DFT results

When the ordered In$_{0.2}$Al$_{0.8}$Sb (100) surface [#44] (8.9 Å film) is calculated with HSE, the conduction band minimum below the vacuum level is 3.8 eV.
When the (11-20) face of indium(III) sulfide (In$_{2}$S$_{3}$) [#148] (6.5 Å film) is calculated with PBE+D3, the conduction band minimum below the vacuum level is 4.2 eV.
When a slab model of the (10-10) surface of gallium antimonide (GaSb) (about 11 Å thick, with As for the outermost Sb) is calculated with GGA-PBE, the conduction band minimum below the vacuum level is 4.2 eV.
When a sheet of Mo2WS3Te3 is calculated with GGA-PBEsol (remark: doubtful), the conduction band minimum below the vacuum level is 4.8 eV.